First-principles data

Task: estimate the DFT-PBEsol result for a neutral Si vacancy (site 4 of 8) in monoclinic Zr3Ti4NiSi8 (space group Pm) (simulation box of 32 atoms).
Answer: D(E) averaged from about 0.4 eV below to about 0.4 eV above EF 0.602 states/eV per atom

Q: What does DFT-r2SCAN give for a neutral Co vacancy in Fe3Co2Ni7 (space group Amm2) (24-atom cell)?
A: The D(E) averaged from about 0.4 eV below to about 0.4 eV above EF is 0.605 states/eV per atom, the spin polarization near the Fermi level is -51.25 %, the net spin magnetic moment per cell is 33.17 μ_B and the highest spin moment of any atom is 3.184 μ_B.

Q: What does vdW-DF-cx give for Cd replacing Ga (9-fold site) in orthorhombic CaCo2Ga3 (space group Cmcm) (on 1 of 12 sublattice sites)?
A: The D(E) averaged from about 0.4 eV below to about 0.4 eV above EF is 0.734 states/eV per atom.

Q: What does HISS give for a neutral Rh vacancy in hexagonal Rh6In3B2Sn2 (space group P-62m) (simulation box of 26 atoms)?
A: The D(E) averaged from about 0.4 eV below to about 0.4 eV above EF is 0.278 states/eV per atom.

Task: estimate the HSE12s result for a neutral Ge-on-Sn antisite (next to 1 Ge and 3 Sn) in trigonal ordered Sn0.5Ge0.25Si0.25 (space group P-3m1) (simulation box of 32 atoms).
Answer: D(E) averaged from about 0.4 eV below to about 0.4 eV above EF 0.158 states/eV per atom

Task: estimate the HSE03 result for cubic Hf6PtSn (space group Pm-3).
Answer: D(E) averaged from about 0.4 eV below to about 0.4 eV above EF 0.752 states/eV per atom

Task: estimate the DFT-HSE06 result for La substituting for Ca in Sr5Ca2 (space group C2/m) (1 in 8).
Answer: D(E) averaged from about 0.4 eV below to about 0.4 eV above EF 1.055 states/eV per atom

Q: What does TASK give for Sb replacing Sn in hexagonal Ti2Sn (space group P63/mmc) (Sb doping level: 25%)?
A: The D(E) averaged from about 0.4 eV below to about 0.4 eV above EF is 0.812 states/eV per atom.

Q: What does DFT-HSE06 give for Lu replacing Zr (site 2 of 2) in monoclinic Zr2Nb2WC5 (space group Cm) (on 1 of 6 sublattice sites)?
A: The D(E) averaged from about 0.4 eV below to about 0.4 eV above EF is 0.231 states/eV per atom.

Task: estimate the DFT-PBEsol result for As replacing Te (site 2 of 2) in monoclinic Cu2CdSnSTe3 (space group Cm) (on 1 of 12 sublattice sites).
Answer: D(E) averaged from about 0.4 eV below to about 0.4 eV above EF 0.280 states/eV per atom

Task: estimate the DFT (LDA) result for orthorhombic Ca2Zn3Ga4Si (space group C222).
Answer: D(E) averaged from about 0.4 eV below to about 0.4 eV above EF 0.262 states/eV per atom

Task: estimate the rVV10 result for tetragonal Fe6Co3Pt2Ni (space group P4mm).
Answer: D(E) averaged from about 0.4 eV below to about 0.4 eV above EF 0.949 states/eV per atom, spin polarization near the Fermi level -48.82 % and highest spin moment of any atom 2.790 μ_B

Q: What does vdW-DF-cx give for a neutral Sc-on-Y antisite in tetragonal YScNb2Ge2 (space group P4mm) (simulation box of 24 atoms)?
A: The D(E) averaged from about 0.4 eV below to about 0.4 eV above EF is 0.804 states/eV per atom.

Task: estimate the optB88-vdW result for monoclinic ordered Zr1.5Ti0.5B (space group Cm).
Answer: D(E) averaged from about 0.4 eV below to about 0.4 eV above EF 0.831 states/eV per atom and alloy formation enthalpy from the C2/m parent compounds Zr2B and Ti2B 34.68 meV/atom

Q: What does DFT-HSE06 give for a neutral Ga-on-P antisite (next to 3 B) in monoclinic GaB3N2P2 (space group Cm) (simulation box of 32 atoms)?
A: The D(E) averaged from about 0.4 eV below to about 0.4 eV above EF is 0.036 states/eV per atom.

Task: estimate the DFT-r2SCAN result for Zn replacing Al in cubic HfRuCoAl (space group F-43m) (on 1 of 8 sublattice sites).
Answer: D(E) averaged from about 0.4 eV below to about 0.4 eV above EF 0.334 states/eV per atom